DFT results

compound	system	theory	remark	result
wurtzite ZnS with Cd on 16.7% of the cation sites	stress-free, one quasi-random Zn40Cd8S48 cell	HSE06 hybrid DFT	not checked against measurements	kt² 0.4 %
4H-SiC(0001), with one OH on each top Si atom	band of the O-H stretch of hydrogen-bonded OH bonded to Hf and Si (the lower in wavenumber of 2 such; one mode per cell) at the reacting site after the step O-H* + Hf(NMe2)4 → O-Hf(NMe2)3* + HNMe2, 1.0 nm² cell	r²SCAN+rVV10	an idealized termination; the product may have lower forms	harmonic frequency 3435 cm^-1; harmonic wavenumber after deuteration (H → D) 2500 cm^-1
clean β-Si3N4(0001) slab	O atom (bonded to C; O-C 1.13 Å) of intact adsorbed Mo(CO)6, θ = 0.67 nm⁻²	HSE06 ΔSCF on r²SCAN+rVV10 geometries	its lab check passed, but had no case like this; the surface is metastable, as it has a lower form; at best metastable, as a reacted form is lower; less sure, as electrons probably drifted into a level that the hole pulls down	O 1s core-level binding energy (CLBE, from the surface's pre-adsorption vacuum level, aligned to one measured peak) 539.94 eV
the aqueous cleavage of the Si-N bond of SiF3-NHSi(CH3)3 (a cluster model of SiCN) by F⁻	3 further explicit waters, etchant at 1 mol/L, associative path	PBE0-D3(BJ)/SMD//B3LYP-D4	this method missed its lab check	free energy of adduct intermediate IM3 with respect to the isolated reactants at 25 °C -35.6 kJ mol⁻¹; ΔG(isolated reactants → Si–N cleavage TS4) at 25 °C -9.5 kJ mol⁻¹; Gibbs energy ΔG of the post-reactive complex relative to the reactants at infinite separation (25 °C) -36.8 kJ mol⁻¹
amorphous Al2O3 with a surface OH density of 7.2 nm⁻²	band of the Al-O stretch of OH bonded to Al (mixed with the motion of the slab's own bonds; bend of OH bonded to Al; the lower in wavenumber of 2 such; one mode per cell) at the reacting site before the step O-H* + HfCl4 → O-HfCl3* + HCl, 1.1 nm² per periodic cell	DFT (PBEsol)	such values missed their lab check in r2SCAN+rVV10; one small patch, and a learned potential made the glass; other bonds also changed, which the equation doesn't show; less sure, as it couples to atoms that were held	harmonic frequency 771 cm^-1
Ir(111) slab, initially bare, with O surface coverage of 3.9 atoms per square nanometre	reaction O(g) → O(surface), 0.76 nm² slab cell	RPBE//r²SCAN+rVV10	r2SCAN+rVV10 missed its lab check	integral reaction energy at this coverage, averaged from zero coverage -4.29 eV
outward diffusion of F at the Ni/Si-terminated NiSi(010) surface	axes b < a < c, 1.7 F atoms/nm², from its most stable site 2.15 to 4.3 Å deep to that up to 2.15 Å deep	BEEF-vdW on rescaled rev-vdW-DF2 geometries	not checked against measurements; a lower route may have been missed; the saddle leads to a state with a displaced host atom; not the effective barrier, as the route passes a lower minimum that would trap the atom	E_TS − E_IS without zero-point energy 0.20 eV
Cu2O(111) (clean surface)	surface Cu atom (bonded to H and O; 0.9 Å below the adsorbate-free surface's top heavy atom) beside reacted SiH2(NEt2)2 (split into C8H21N2Si (on Cu and O) and H (on Cu)), θ = 0.81 nm⁻²	r²SCAN on r²SCAN+rVV10 geometries	another termination may be more stable; the surface is metastable, as it has a lower form; includes a rearrangement of the slab; other products may be lower	Q_Bader of Cu (ground state) 0.36 e; QTAIM charge of Cu in the presence of the core hole, including the hole's charge 0.88 e